First-principles data

The reaction Pb* + 2 F* + TMEDA(g) → Pb vacancy + PbF2(TMEDA)(g) (TMEDA = tetramethylethylenediamine) at a top Pb atom (originally bonded to 7 F) on β-PbF2(111) (1.35 nm² cell) was studied in ωB97M-V//r²SCAN+rVV10 (remark: not checked against measurements; the vacancy's form may be peculiar to r2SCAN+rVV10), where its overall reaction energy per atom removed equals 1.48 eV.
Within rev-vdW-DF2//r²SCAN+rVV10, the reaction Zr* + 4 F* + 4 NH3(g) → Zr vacancy + Zr(NH2)4(g) + 4 HF(g) at a top Zr atom (originally bonded to 6 F; already out on the surface, 6.4 Å from its lattice site) on ZrO<sub>2</sub>(-111) (monoclinic, fluorinated surface, 18.0 F/nm²) (after surface restructuring, in a cell of 1.33 nm²) (remark: r2SCAN+rVV10 missed its lab check on which materials etch; the surface has many rebuilt forms, and lower ones may exist; the surface is metastable, as it has a lower form) is found to have an overall reaction energy per atom removed of 7.14 eV.
Within r²SCAN+rVV10, the reaction Ca* + 2 F* + PMe3(g) → Ca vacancy + CaF2(PMe3)(g) at a top Ca atom (originally bonded to 7 F) on CaF<sub>2</sub>(111) slab (1.52 nm^2 surface supercell) (remark: not checked against measurements) is found to have an overall reaction energy per atom removed of 5.67 eV.
Within r²SCAN+rVV10, the reaction In* + 3 F* + 2 THF(g) → In vacancy + InF3(THF)2(g) at a top In atom (originally bonded to 3 O and 3 F) on fluorinated In<sub>2</sub>O<sub>3</sub>(111) surface of the bixbyite phase at a F coverage of 3.4 nm⁻² (1.78 nm^2 surface supercell) (remark: not checked against measurements) is found to have an overall reaction energy per atom removed of 4.19 eV.
Within RPBE//r²SCAN+rVV10, the reaction Mn* + 2 Cl* + HNMe2(g) → Mn vacancy + MnCl(NMe2)(g) + HCl(g) at a top Mn atom (originally bonded to 5 Cl) on MnCl2(10-14) (1.58 nm² cell) (remark: r2SCAN+rVV10 missed its lab check on which materials etch) is found to have an overall reaction energy per atom removed of 2.31 eV.
The etch reaction CoCl2(s) + 2 Hdmae(g) → Co(dmae)2(g) + 2 HCl(g) (dmae = 2-dimethylaminoethoxide) of bulk CoCl2 [R-3m] was studied in r²SCAN+rVV10, where its overall reaction energy per atom removed equals 1.94 eV.
Within ωB97M-V//r²SCAN+rVV10, the reaction Zr* + 4 F* + Ga(NMe2)3(g) → Zr vacancy + ZrF3(NMe2)(g) + GaF(NMe2)2(g) at a top Zr atom (originally bonded to 6 F) on amorphous-state ZrF<sub>4</sub> (1.39 nm^2 surface supercell) (remark: r2SCAN+rVV10 missed its lab check on which materials etch; one site of one small amorphous model) is found to have an overall reaction energy per atom removed of 3.42 eV.
The reaction Ga* + 3 F* + 2 Zn(C2H5)2(g) → Ga vacancy + GaF(C2H5)2(g) + 2 ZnF(C2H5)(g) at a top Ga atom (originally bonded to 6 F) on hexacoordinate site on the (01-12) face of GaF<sub>3</sub> (2.01 nm^2 surface supercell) was studied in HSE06-D3(BJ)//r²SCAN+rVV10 (remark: r2SCAN+rVV10 missed its lab check on which materials etch), where its overall reaction energy per atom removed equals 3.23 eV.
Within r²SCAN+rVV10, the etch reaction CuCl(s) + 2 CO(g) → CuCl(CO)2(g) of bulk CuCl [F-43m] is found to have an overall reaction energy per atom removed of -0.23 eV.
The reaction Sn* + 4 F* + 3 H(Me2amd)(g) → Sn vacancy + SnF(Me2amd)3(g) + 3 HF(g) (Me2amd = N,N'-dimethylacetamidinate) at a top Sn atom (originally bonded to 6 F) on SnF<sub>4</sub>(001) slab (1.65 nm^2 surface supercell) was studied in RPBE//r²SCAN+rVV10 (remark: r2SCAN+rVV10 missed its lab check on which materials etch), where its overall reaction energy per atom removed equals 2.37 eV.
The reaction In* + 3 F* + CH3SH(g) → In vacancy + InF2(SCH3)(g) + HF(g) at a top In atom (originally bonded to 6 F) on InF<sub>3</sub>(01-12) slab (1.17 nm^2 surface supercell) was studied in HSE06-D3(BJ)//r²SCAN+rVV10 (remark: r2SCAN+rVV10 missed its lab check on which materials etch), where its overall reaction energy per atom removed equals 4.27 eV.
The reaction Y* + 3 F* + 2 HCl(g) → YFCl2(g) + 2 HF(g) at the added Y atom (originally bonded to 6 F) on YF<sub>3</sub>(010) with one added YF<sub>3</sub> unit (1.66 nm^2 surface supercell) was studied in HSE06-D3(BJ)//r²SCAN+rVV10 (remark: r2SCAN+rVV10 missed its lab check on which materials etch), where its overall reaction energy per atom removed equals 3.26 eV.
Within ωB97M-V//r²SCAN+rVV10, the etch reaction MgF2(s) + 2 C2H6(g) → Mg(C2H5)2(g) + 2 HF(g) of bulk MgF<sub>2</sub> crystal [P42/mnm] (remark: only r2SCAN+rVV10 has a lab check's verdict) is found to have an overall reaction energy per atom removed of 8.65 eV.
Within ωB97M-V//r²SCAN+rVV10, the reaction Sr* + 2 F* + PMe3(g) → Sr vacancy + SrF2(PMe3)(g) at a top Sr atom (originally bonded to 7 F) on SrF<sub>2</sub>(111) slab (1.29 nm^2 surface supercell) (remark: not checked against measurements) is found to have an overall reaction energy per atom removed of 6.13 eV.
The reaction Co* + 2 HCl(g) + CO(g) → Co vacancy holding 2 H + CoCl2(CO)(g) at a top Co atom (originally bonded to 5 O) on clean CoO(100) (1.42 nm^2 surface supercell) was studied in rev-vdW-DF2//r²SCAN+rVV10 (remark: not checked against measurements; a structure isn't fully relaxed; another spin state is close in energy; its electronic state is in doubt), where its overall reaction energy per atom removed equals -1.74 eV.
Within ωB97M-V//r²SCAN+rVV10, the reaction Ni* + 2 Cl* + 2 HNMe2(g) → Ni(NMe2)2(g) + 2 HCl(g) at the added Ni atom (originally bonded to 4 Cl) on NiCl<sub>2</sub>(10-14) with one added NiCl<sub>2</sub> unit (1.44 nm^2 surface supercell) (remark: r2SCAN+rVV10 missed its lab check on which materials etch; its electronic state is in doubt) is found to have an overall reaction energy per atom removed of 3.62 eV.
Within rev-vdW-DF2//r²SCAN+rVV10, the etch reaction Ni(s) + HCOOH(g) → Ni(HCOO)(g) + 0.5 H2(g) of Ni(s) [Fm-3m] (remark: only r2SCAN+rVV10 has a lab check's verdict) is found to have an overall reaction energy per atom removed of 3.37 eV.
Within rev-vdW-DF2//r²SCAN+rVV10, the reaction Zn* + 2 F* + HBr(g) → ZnFBr(g) + HF(g) at the added Zn atom (originally bonded to 5 F) on ZnF<sub>2</sub>(110) with one added ZnF<sub>2</sub> unit (1.65 nm^2 surface supercell) (remark: r2SCAN+rVV10 missed its lab check on which materials etch) is found to have an overall reaction energy per atom removed of 1.01 eV.
The etch reaction 1/2 Al2O3(s) + 3 HCl(g) + THF(g) → AlCl3(THF)(g) + 1.5 H2O(g) of bulk Al<sub>2</sub>O<sub>3</sub> crystal [R-3c] was studied in RPBE//r²SCAN+rVV10 (remark: only r2SCAN+rVV10 has a lab check's verdict), where its overall reaction energy per atom removed equals -0.60 eV.
The reaction Hf* + 4 F* + 3 SiH4(g) → HfH3F(g) + 3 SiH3F(g) at the added Hf atom (originally bonded to 6 F) on HfF<sub>4</sub>(100) with one added HfF<sub>4</sub> unit (1.52 nm^2 surface supercell) was studied in HSE06-D3(BJ)//r²SCAN+rVV10 (remark: r2SCAN+rVV10 missed its lab check on which materials etch), where its overall reaction energy per atom removed equals 5.08 eV.
The reaction Ge* + 4 HCOOH(g) → Ge vacancy holding 4 H + Ge(HCOO)4(g) at a top Ge atom (originally bonded to 5 O) on bare rutile GeO2(110) (1.43 nm² cell) was studied in HSE06-D3(BJ)//r²SCAN+rVV10 (remark: r2SCAN+rVV10 missed its lab check on which materials etch; sensitive to the slab's thickness), where its overall reaction energy per atom removed equals -0.99 eV.
Within ωB97M-V//r²SCAN+rVV10, the etch reaction LaF3(s) + 2 Hacnac(g) → LaF(acnac)2(g) + 2 HF(g) (acnac = 4-iminopent-2-en-2-olate) of bulk LaF<sub>3</sub> crystal [P-3c1] (remark: only r2SCAN+rVV10 has a lab check's verdict) is found to have an overall reaction energy per atom removed of 4.73 eV.
The etch reaction ScF3(s) + 2 CH3COOH(g) → ScF(CH3COO)2(g) + 2 HF(g) of bulk ScF<sub>3</sub> crystal [Pm-3m] was studied in HSE06-D3(BJ)//r²SCAN+rVV10 (remark: only r2SCAN+rVV10 has a lab check's verdict), where its overall reaction energy per atom removed equals 3.07 eV.
The etch reaction MgCl2(s) + SMe2(g) → MgCl2(SMe2)(g) of bulk MgCl<sub>2</sub> crystal [R-3m] was studied in r²SCAN+rVV10, where its overall reaction energy per atom removed equals 1.66 eV.
The etch reaction LiF(s) + en(g) → LiF(en)(g) (en = ethylenediamine) of bulk LiF crystal [Fm-3m] was studied in ωB97M-V//r²SCAN+rVV10 (remark: only r2SCAN+rVV10 has a lab check's verdict), where its overall reaction energy per atom removed equals 1.57 eV.
The reaction Al* + 3 F* + C2H6(g) → Al vacancy + AlF2(C2H5)(g) + HF(g) at a top Al atom (originally bonded to 5 F) on α-AlF3(11-20) (1.39 nm² cell) was studied in RPBE//r²SCAN+rVV10 (remark: r2SCAN+rVV10 missed its lab check on which materials etch), where its overall reaction energy per atom removed equals 3.98 eV.
The etch reaction Fe(s) + 2 HCl(g) + 2 NH3(g) → FeCl2(NH3)2(g) + H2(g) of Fe(s) [Im-3m] was studied in rev-vdW-DF2//r²SCAN+rVV10 (remark: only r2SCAN+rVV10 has a lab check's verdict), where its overall reaction energy per atom removed equals -0.91 eV.
The etch reaction CuBr(s) + pyridine(g) → CuBr(py)(g) (py = pyridine) of bulk CuBr crystal [F-43m] was studied in HSE06-D3(BJ)//r²SCAN+rVV10 (remark: only r2SCAN+rVV10 has a lab check's verdict), where its overall reaction energy per atom removed equals 0.72 eV.
Within RPBE//r²SCAN+rVV10, the reaction Zn* + 2 Cl* + 2 PEt3(g) → Zn vacancy + ZnCl2(PEt3)2(g) at a top Zn atom (originally bonded to 4 Cl) on ZnCl<sub>2</sub>(100) (δ polymorph) (1.82 nm^2 surface supercell) (remark: not checked against measurements) is found to have an overall reaction energy per atom removed of -0.04 eV.
Within HSE06-D3(BJ)//r²SCAN+rVV10, the etch reaction NiO(s) + 2 HCl(g) + NH3(g) → NiCl2(NH3)(g) + H2O(g) of bulk NiO crystal [Fm-3m] (remark: only r2SCAN+rVV10 has a lab check's verdict) is found to have an overall reaction energy per atom removed of -0.35 eV.
Within HSE06-D3(BJ)//r²SCAN+rVV10, the etch reaction BaF2(s) + 2 CH3OH(g) → Ba(OCH3)2(g) + 2 HF(g) of bulk BaF<sub>2</sub> crystal [Fm-3m] (remark: only r2SCAN+rVV10 has a lab check's verdict) is found to have an overall reaction energy per atom removed of 5.47 eV.
Within rev-vdW-DF2//r²SCAN+rVV10, the reaction Hf* + 4 Cl* + 3 CH3SH(g) → Hf vacancy + HfCl(SCH3)3(g) + 3 HCl(g) at a top Hf atom (originally bonded to 4 O and 3 Cl) on chlorinated monoclinic HfO2(-111), with 9.2 Cl per nm² (1.31 nm² cell) (remark: r2SCAN+rVV10 missed its lab check on which materials etch; includes the strain of a crowded layer; may include a rearrangement of the surface) is found to have an overall reaction energy per atom removed of 2.75 eV.